First-principles data

Formula, Symmetry, System, experiment, Method, Remark, Result
SiSn, P63mc, -, -, DFT-HSE06, -, computed band gap 0.7 eV
In1 Sr3, Fm-3m, -, -, DFT-PBE, -, formation energy -0.1 eV per atom
lutetium tantalate (LuTaO4), P-4m2, -, -, LAK, doubtful, electron effective mass 0.78 electron masses
Ir1 Ru3 Si4, Pm, -, -, DFT (LDA), -, density of states within about 0.2 eV of the Fermi level 0.509 states/eV per atom
Ga2 Ge1 Te4, R-3m, -, -, DFT (LDA), -, density of states within about 0.2 eV of the Fermi level 0.495 states/eV per atom
Li2 Pt1 Sb1, F-43m, -, -, PET-OMAD-S (machine-learned potential), -, volume 15 Å³ per atom
Al1 Ga1 In2 S6, Cm, -, -, GW (G₀W₀@PBE), -, computed band gap 1.9 eV
zinc-blende gallium antimonide, F-43m, -, bulk modulus = 56.5 GPa, DFT-PBEsol, -, bulk modulus 51 GPa
Mo1 O6 W1, P4mm, -0.5% equibiaxial strain in (001), -, PET-MAD-S 1.6 (machine-learned potential), -, lowest optical phonon at the zone centre (negative if imaginary) -152.0 cm⁻¹
Cs1 F1 La1 N1, R3m, -, -, DFT-PBE, -, lattice constant a 3.855 Å; lattice constant c 21.51 Å; density 5.486 g/cm³; mean distance to the nearest neighbour 2.678 Å; shortest distance from La to its first shell of neighbours 2.407 Å; longest distance from La to its first shell of neighbours 2.407 Å
Mo2 S3 Te1, P3m1, [0001] axis strained uniaxially by +4.5%, -, PET-OMAD-S+D3(BJ) (machine-learned potential), -, volume 18 Å³ per atom
As1 Ga4 P3, Amm2, -, -, DFT-PBE, doubtful, mean electronic relative permittivity 11.39; long-wavelength refractive index (mean over directions) 3.376
Al2 Lu1 O6 Y1, P4/mmm, -, -, LAK, -, computed band gap 3.6 eV
Li1 Nb1 S3, R-3, [1-100] axis strained uniaxially by -0.75%, -, WC, -, computed smallest direct gap 1.031 eV
Hf1 O8 Ta2 Zr1, Pm, [100] axis strained uniaxially by -4.5%, -, DFT-r2SCAN, -, lattice constant a 5.152 Å; lattice constant b 3.341 Å; lattice constant c 7.832 Å; density 9.662 g/cm³; mean distance to the nearest neighbour 2.057 Å; shortest distance from Hf to its first shell of neighbours 2.043 Å
Au1 Li1 Sb1, P4/nmm, -3% equibiaxial strain in (100), -, DFT-r2SCAN, -, volume 22 Å³ per atom
BaCaTi2O6, Cmcm, -, -, MACE-MPA-0 (machine-learned potential), -, shear modulus (Hill average) 94.55 GPa; Young's modulus (Hill average) 239.8 GPa; Poisson's ratio (Hill average) 0.268; longitudinal speed of sound in a polycrystal 7.771 km/s; transverse speed of sound in a polycrystal 4.375 km/s; elastic Debye temperature 626.0 K
Ti2TaCo3, P4/mmm, -, -, SevenNet-l3i5 (machine-learned potential), -, formation energy -0.3 eV per atom
BaCuSnSe4, I4mm, -, -, PBE+D3, -, density of states within about 0.2 eV of the Fermi level 0.600 states/eV per atom
Cd5 S5 Se1 Zn1, P31m, -, -, DFT-PBEsol, doubtful, mean electronic relative permittivity 6.488; long-wavelength refractive index (mean over directions) 2.547
Ba1 Cu1 O4 Ti1, I4mm, under 8 GPa pressure, -, DFT-PBEsol, -, lattice constant a 3.667 Å; lattice constant c 12.38 Å; density 6.238 g/cm³; mean distance to the nearest neighbour 2.011 Å; shortest distance from Ti to its first shell of neighbours 2.004 Å; longest distance from Ti to its first shell of neighbours 2.004 Å
Ba3 O9 Sn2 Zr1, Cmmm, cell parameters taken from Ba3ZrTi2O9, -, DFT-r2SCAN, -, mean distance to the nearest neighbour 2.194 Å; mean distance from the Sn site to its 5 nearest neighbours 2.027 Å
Hf1 Pt3 Te8, C2/m, -, -, DFT-HSE06, -, computed band gap 0.0 eV
Ge2 Mg1 O6 Zn1, R3, -, -, rigid-ion Morse (force field), -, volume 10 Å³ per atom